At the DFT-r2SCAN level, cubic antiperovskite Ca3SbN shows a K_0 of 63 GPa.
According to DFT-r2SCAN, a (2 1 0)-oriented TiB surface (space group No. 62) has an E_surf of 2.9 J m-2.
According to G0W0 from r2SCAN, BaGa2GeSe6 (space group P1) has a theoretical minimum direct gap minus fundamental gap from G0W0, excluding exciton binding of 0.00 eV.
At the r2SCAN+DMFT at 600 K with a fixed double counting, paramagnetic level, ZrIrAl5 (space group No. 123) shows a DMFT gap in the paramagnetic phase of 0.0 eV and a mass renormalisation factor within DMFT of 1.01.
According to DFT-r2SCAN, a (0 1 1)-oriented PbTi3O7 surface (space group No. 11) has an E_surf of 0.7 J m-2.
At the DFT-HSE06 level, orthorhombic LiGaSe2 shows a theoretical E_g^dir of 3.21 eV and a bandgap calculated with spin–orbit coupling (SOC) of 3.09 eV. In the lab, it shows a band gap of 3.65 eV (single crystal, 298 K) and a band gap of 3.34 eV (single crystal, 298 K).
At the diffusion Monte Carlo on cohesion (with LDA's fixed nodes, against r2SCAN) level, LiBeAsO4 (space group I-4) shows a diffusion Monte Carlo correction to the cohesive energy of 0.03 eV/atom.
At the r2SCAN+rVV10 level, Cd2ZnTe3 (space group No. 9) shows a volumetric mass density of 5.77 g/cc, a signed distance to the hull of all other phases (positive above) of 4 meV per atom and a cohesive energy per atom of 2.49 eV/atom.
At the G0W0 from r2SCAN, before the exciton level, Li2PdP2O7 (space group No. 74) shows a theoretical QP gap E_g (G₀W₀, no e–h interaction) of 4.02 eV.
At the r2SCAN+D4 level, IrVI6 (space group No. 162) (remark: the magnetic order is undecided) shows a magnetic moment of 0.0 μB/atom.
At the DFT-HSE06 level, CsSe4 (space group No. 14) shows a theoretical band gap E_g of 1.6 eV.
According to the relaxation of a second structure type (r2SCAN), VCoSb (space group F-43m) has a change in DFT band gap on transformation to the ZrBeSi-type structure of 0.00 eV and a ΔV/V for the transformation to the ZrBeSi structure type of -9.5 %.
According to DFT-r2SCAN, LiLaNi (space group No. 62) has a volumetric mass density of 5.52 g/cc, a signed distance to the hull of all other phases (positive above) of 65 meV per atom, a cohesive energy per atom of 3.50 eV/atom and a density of states at the Fermi level of 0.61 per eV per atom.
According to r2SCAN+rVV10, Tl2MnGeTe4 (space group No. 121) has a volumetric mass density of 6.98 g/cc, a signed distance to the hull of all other phases (positive above) of -10 meV per atom and a cohesive energy per atom of 3.10 eV/atom.
According to DFT-r2SCAN, TiGeF6 (space group Fm-3m) has an enthalpy of formation of -3.0 eV/atom.
At the DFT-r2SCAN level, Fe5GeB2 (space group No. 140) shows a max. atomic moment of 2.63 μ_B, a magnetisation μ_0M of 1.66 T, an unsigned degree of spin polarisation at E_F of 44 % and an energy of the lowest non-ferromagnetic order relative to the ferromagnetic state of 23 meV per magnetic atom.